DFT results

r2SCAN predicts that BaScBO₃F₂ [No. 190] has a lowest Γ-point phonon frequency excluding acoustic modes (imaginary reported as negative) of 77.60 cm-1. PBE predicts that Cs2AgAsCl6 [P4/mmm] (on the lattice of Cs2AgSbCl6) has a near-Fermi-level density of states (DOS, window half-width ≈ 0.2 eV) of 0.168 states/eV per atom.